DFT results

* Mo$_7$Co [R$\bar{3}$m, no. 166]: SevenNet-0 (machine-learned potential) (remark: not the ground state) volume 15.4 Å³/atom
* Y$_2$SnN [P6$_3$/mmc, no. 194]: DFT (PBEsol) density of states within about 0.2 eV of the Fermi level 0.297 states/eV per atom, shear modulus (Hill average) 63.71 GPa, Young's modulus (Hill average) 157.9 GPa, elastic constant C11 180.3 GPa, elastic constant C12 55.31 GPa, elastic constant C13 60.22 GPa
* Ca$_2$SrUO$_6$ [R$\bar{3}$, no. 148]: DFT (PBEsol) elastic constant C33 146.4 GPa, elastic constant C44 45.37 GPa, Poisson's ratio (Hill average) 0.295, longitudinal speed of sound in a polycrystal 5.508 km/s, transverse speed of sound in a polycrystal 2.971 km/s, elastic Debye temperature 395.8 K
* Ba$_2$YAgO$_4$ [P4/mmm, no. 123], under 20 GPa: HSEsol computed band gap 2.41 eV